{"formula": "barium nitride hydride (Ba2NH)", "sg": "P-3m1", "case": "(11-20) slab, t_film = 5.8 Å", "xc": "PBEsol", "electron affinity [eV]": 1.28}
{"formula": "NbMo3S4Se4", "case": "Fe substituting for Mo (next to 2 S and 4 Se) in a sheet, 11.1% Fe", "xc": "PBEsol", "work function [eV]": 5.39}
{"formula": "Au3SrBa2O6", "sg": "C2/m", "xc": "r2SCAN+D3(BJ)-ATM", "calculated band gap [eV]": 0.00}
{"formula": "Ta4IrCo", "sg": "P4/mcc", "case": "neutral Co vacancy, 24-atom cell, from the pure elements", "xc": "r2SCAN+rVV10", "formation energy [eV]": 2.90}
{"formula": "Ru5Ir", "sg": "P-62m", "xc": "HISS", "density of states within about 0.4 eV of the Fermi level [states/eV per atom]": 0.629}
{"formula": "germanium disulfide (GeS2)", "sg": "Fdd2", "case": "Si_S defect (site 2 of 3), substituted fraction x = 1/24", "xc": "HISS", "calculated widest gap near the Fermi level [eV]": 3.015, "calculated gap between filled and empty levels [eV]": 3.015, "experiment": "undoped GeS2 (amorphous): optical gap = 3.07 eV"}
{"formula": "Zn2MgO3(10-10) surface", "sg": "P-3m1", "case": "t_film = 5.2 Å", "xc": "MACE-MPA-0 (machine-learned potential)", "surface energy [J/m2]": 1.91}
{"formula": "Pd6B", "sg": "C2/c", "case": "neutral Vac_B defect, 42-site supercell, μ_B at the B-rich limit", "xc": "PBEsol", "remark": "doubtful", "formation energy [eV]": 1.60}
{"formula": "Ga3In2P2Sb3(010) surface", "sg": "Cm", "case": "t_film = 8.5 Å", "xc": "HSE06", "ionization energy [eV]": 5.24}
{"formula": "AlIn3P3As", "sg": "Pmm2", "case": "neutral Vac_As defect, 32-atom supercell, elemental reference states", "xc": "PET-OMat-S (machine-learned potential)", "formation energy [eV]": 1.93}
{"formula": "Au3Ag2Pd5Mg2", "sg": "C2/m", "xc": "SevenNet-l3i5 (machine-learned potential)", "transverse speed of sound in a polycrystal [km/s]": 1.760, "elastic Debye temperature [K]": 230.9}
{"formula": "Zn5CdS5Se", "sg": "Cm", "case": "neutral S_i defect, supercell of 36 atoms", "xc": "ωB97X", "calculated widest gap near the Fermi level [eV]": 7.266, "calculated gap between filled and empty levels [eV]": 7.266}
{"formula": "CuFeO3(0001) surface", "sg": "R-3", "case": "t_film = 9.1 Å", "xc": "r2SCAN", "remark": "not the ground state", "net magnetic moment [μB/atom]": 0.60}
{"formula": "GaCuAu2Sc4(11-20) surface", "sg": "R-3m", "case": "t_film = 7.0 Å", "xc": "PBEsol", "calculated band gap [eV]": 0.00}
{"formula": "Zn3Pd(111) surface", "sg": "Pm-3m", "case": "t_film = 4.4 Å", "xc": "r2SCAN", "surface energy [J/m2]": 1.00}
{"formula": "Zr2HfMn2S8", "sg": "C2/m", "xc": "r2SCAN", "largest spin moment on one atom [μB]": 4.379, "energy of mixing from Mn2Zr3S8 and Mn2Hf3S8 in the C2/m structure [meV/atom]": -2.194}